DFT results

CsInI2 (Fm-3m)
functional: r²SCAN+rVV10
atomic volume: 41.3 Å³ per atom

SrSnN₂ (R3̄m)
functional: r²SCAN+rVV10
atomic volume: 14.3 Å³ per atom